Task: estimate the DD-r2SCAN result for Ga on Zr's site in monoclinic ZrO2 in P21/c (net spin 2 μB at charge +1 and 1 μB at charge 0, in a metastable form at charge 0) (remark: the same atoms are lower as another defect; the host also self-traps holes; from an extrapolated curve; such barriers missed their lab check, and real ones can be far lower).
Answer: hole capture barrier E_b (classical, CCD, initial charge state q = 0) 0.02 eV and Marcus barrier for hole capture in charge state 0 0.02 eV